DFT results

Task: estimate the r2SCAN+rVV10 result for P42/nmc ZrO2 containing 6.25 cation% Y, 6.25 cation% Sc and compensating vacancies on 3.12% of O sites (stress-free, one quasi-random Zr28Y2Sc2O62 cell) (remark: not checked against measurements).
Answer: shortest edge of the pseudocubic cell 5.102 Å, middle edge of the pseudocubic cell 5.111 Å and longest edge of the pseudocubic cell 5.140 Å

Task: estimate the r2SCAN+rVV10 result for the band of the O-H stretch of OH bonded to Ga (4 modes per cell) on hydroxylated β-Ga2O3(010) slab carrying 5.8 bridging and 5.8 terminal OH groups per square nanometer (1.4 nm² cell).
Answer: mean length of the stretching bonds 0.962 Å

Task: estimate the DFT (PBEsol) result for N-substituted t-phase ZrO2 (space group P42/nmc), 3.12% of anion sites N, 1.56% of O sites vacant for charge compensation (clamped to the polar phase's (001) plane at +2% biaxial strain, in its own lowest orientation, Zr32O61N2 cell) (remark: not checked against measurements; the tetragonal cell is distorted, and is tetragonal only on average).
Answer: shortest edge of the pseudocubic cell 5.144 Å, middle edge of the pseudocubic cell 5.155 Å and longest edge of the pseudocubic cell 5.357 Å

Q: What does ωB97M-V//ωB97X-D3(BJ) give for the gas-phase dissociation CH2FCH=CH2⁺ → C2H3⁺ + CH2F (parent molecule: 3-fluoropropene) (remark: not checked against measurements)?
A: The dissociation energy at 0 K is 3.01 eV.

Task: estimate the RPBE on rescaled rev-vdW-DF2 geometries result for the Al-terminated θ-CuAl2(001) surface with one Al atom at 2.3 Å depth replaced by Ti (remark: the same calculation in rev-vdW-DF2 missed its lab check on pure metals).
Answer: substitution energy (Ti taken from solid Ti, Al returned to solid Al) -0.15 eV and segregation energy (from the like site 4.7 Å deep, negative if this site is favored) 0.13 eV

Q: What does a collision-limit estimate on r2SCAN-D4//PBE0-D3(BJ) give for the gas-phase reaction MnCp(C2H4)(CO)2 → MnCp(C2H4)(CO) + CO (remark: not checked against measurements)?
A: The log10 of an upper bound on the high-pressure rate constant in s⁻¹ (200 °C) is -1.2, the log10 of an upper bound on the high-pressure rate constant in s⁻¹ (300 °C) is 2.3 and the log10 of an upper bound on the high-pressure rate constant in s⁻¹ (400 °C) is 4.8.

Task: estimate the harmonic transition-state theory on r2SCAN+rVV10//rev-vdW-DF2 result for the reaction IrCp(CO)2* → Ir(cyclo[CCHCHCHCH])(CO)2* + H* on Al/Ir-terminated IrAl(110) (remark: the same calculation in rev-vdW-DF2 missed its lab check on barriers).
Answer: log10 of the forward rate constant in s⁻¹ (200 °C) 7.3, log10 of the forward rate constant in s⁻¹ (300 °C) 8.2, log10 of the forward rate constant in s⁻¹ (400 °C) 8.9, log10 of the backward rate constant in s⁻¹ (300 °C, per site at unit coverages) 3.9 and log10 of the reaction probability per collision from the gas (300 °C) 0.0

Task: estimate the r2SCAN-D4//ωB97X-D3(BJ) result for the electron-induced loss of a singly charged chlorine cation from gas-phase SiCl2(PH3) leaving neutral SiCl(PH3) and 2 free electrons (remark: not checked against measurements).
Answer: thermochemical threshold energy at 0 K 17.06 eV

Q: What does r2SCAN+rVV10 give for a free-standing Hf0.5Zr0.5O2 slab (parent phase: monoclinic P21/c, orientation: (-111), cation layers: 3) (Hf and Zr in alternate planes, in-plane lattice relaxed, with areas as cut, bare) (remark: not checked against measurements; the k-mesh can miss a band edge)?
A: The ionisation energy (mean of both faces) is 6.92 eV, the electron affinity (mean of both faces) is 2.78 eV and the computed band gap (counting any surface states) is 4.13 eV.

Q: What does r2SCAN-D4//ωB97X-D3(BJ) give for the gas-phase abstraction Ir(MeCp)(cod) + CH3 → Ir(cyclo[C(CH2)CHCHCHCH])(cod) + CH4 (cod: 1,5-cyclooctadiene) (remark: the same calculation in ωB97M-V missed its lab check on transition metals' reaction enthalpies)?
A: The reaction enthalpy at 298 K is -60.8 kJ/mol.

Task: estimate the r2SCAN meta-GGA result for interstitial Al in zinc-blende InP (F-43m) (charge +3).
Answer: distance from Al to P (the 4 nearest P) 2.43 Å, stretching force constant between Al and P (the 4 nearest P) 3.5 eV/Å², distance from Al to In (the 6 nearest In) 3.18 Å and stretching force constant between Al and In (the 6 nearest In) 1.9 eV/Å²

Task: estimate the DD-PBE0 on HSE06 geometries result for F at an interstitial site next to Sn at the Si position in quartz (O2Si) (P3_221) (charge 0, spin 1/2, about C1 symmetry, nucleus: Si with 4 O at 1.59 to 1.68 Å, 1.68 Å from the atom with the most spin) (remark: HSE06, which gave the structure, may spread the hole too far; the isotropic part lacks core polarization).
Answer: isotropic ²⁹Si hyperfine coupling a 27.0 MHz and axial ²⁹Si hyperfine coupling b (A∥ = a + 2b) -0.54 MHz

Q: What does LAK on r2SCAN geometries give for an O atom (bonded to 2 In and 2 Zn; 3.12 Å from the defect) at an O vacancy (charge 0; the missing O was bonded to 1 In and 2 Zn; nearest metals Zn at 1.4 Å, In at 1.7 Å, Zn at 1.8 Å, In at 3.2 Å and Zn at 3.5 Å) in amorphous InGaZnO4 (cooled at 270 K/ps) (remark: such values missed their lab check; a learned potential made the glass; the structure isn't a minimum in HSE06)?
A: The quadrupole coupling C_Q of ¹⁷O is 3.06 MHz.

Task: estimate the ωB97M-V/SMD//B3LYP-D4 with no outer waters result for the aqueous [SnF(OH)3]²⁻ ion (seesaw, singlet).
Answer: Wiberg bond order from Sn to F 0.25, lowest Wiberg bond order from Sn to hydroxide 0.45 and highest Wiberg bond order from Sn to hydroxide 0.53

Task: estimate the HSE06 on r2SCAN+rVV10 geometries result for polar orthorhombic Hf0.5Zr0.5O2 with Ti substituting for 6.25% of the cations (stress-free, one quasi-random Hf15Zr15Ti2O64 cell, lowest unconstrained path found for polarization reversal in 32 formula units).
Answer: computed band gap (at the transition state) 4.95 eV

Q: What does ωB97M-V//ωB97X-D3(BJ) give for the gas-phase dissociative electron attachment e⁻ + Sn(OH)3 → Sn(OH)2 + OH⁻ (remark: not checked against measurements)?
A: The thermochemical threshold energy at 0 K is 0.06 eV.

Task: estimate the rev-vdW-DF2 result for a cluster of 6 Pt atoms on the bare GaN(10-10) surface (lowest form found, unreacted with the surface) (remark: the same calculation in r2SCAN+rVV10 missed its lab check; a larger cell may hold a lower, longer shape; the program warned about an electronic state).
Answer: binding energy per atom against free atoms (positive if bound) 4.89 eV

Q: What does HSE06//r2SCAN+rVV10 give for structurally rearranged NH2- and NH-functionalized amorphous Si3N4 that has adsorbed 3.4 HCl molecules per square nanometer (1.16 nm² cell) (remark: a rebuilt layer, which a real surface needn't reach; one patch of a glass that a learned potential made)?
A: The highest occupied level of the slab's upper half (relative to vacuum) is -6.42 eV and the lowest unoccupied level of the slab's upper half (relative to vacuum) is -1.19 eV.

Task: estimate the r2SCAN+rVV10 + harmonic transition-state theory on rescaled rev-vdW-DF2 geometries and vibrations result for near-surface diffusion of H away from the bulk in Al/Sc-terminated Al3Sc(111) (1.1 H atoms/nm², from its most stable site up to 2.15 Å deep to that on the surface, no tunneling) (remark: not checked against measurements; almost no barrier, so only a formal rate).
Answer: log10 of the rate constant in s⁻¹ (200 °C) 13.0, log10 of the rate constant in s⁻¹ (300 °C) 13.0 and log10 of the rate constant in s⁻¹ (400 °C) 13.1

Task: estimate the r2SCAN+rVV10//rev-vdW-DF2 result for Ti(N(CH3)2)N adsorbed on N/Ti-terminated TiN(100) (remark: the same calculation in rev-vdW-DF2 missed its lab check).
Answer: formation energy (against Ti(s), CH4(g), NH3(g) and H2(g)) 1.02 eV

Task: estimate the rev-vdW-DF2 result for a 3-atom Al cluster on bare monoclinic HfO2(-111) (unreacted with the surface) (remark: the same calculation in r2SCAN+rVV10 missed its lab check).
Answer: energy of the heaped or upright form less the flat-lying form 0.32 eV

Q: What does r2SCAN-D4//ωB97X-D3(BJ) give for the gas-phase dissociative electron attachment e⁻ + Rh(C5Me5)(C2H4) → Rh(C2H4)⁻ + C5Me5 (remark: not checked against measurements)?
A: The thermochemical threshold energy at 0 K is 2.62 eV.

Q: What does r2SCAN meta-GGA give for interstitial H near the interface of SiO2 on Si(001) (model 2) (1.9 Å into the Si from interface 2, bonded to 2 Si at charge +1, bonded to 1 Si at charge -1) (remark: one site in one model; shallow levels aren't counted)?
A: The stable charge with the Fermi level at the VBM of Si is 1 e and the stable charge with the Fermi level at the CBM of Si is -1 e.

Q: What does PBE0-D3(BJ)//ωB97X-D3(BJ) give for the gas-phase dissociative electron attachment e⁻ + SnMe2(CF3) → SnMe2⁻ + CF3 (remark: not checked against measurements)?
A: The thermochemical threshold energy at 0 K is 0.88 eV.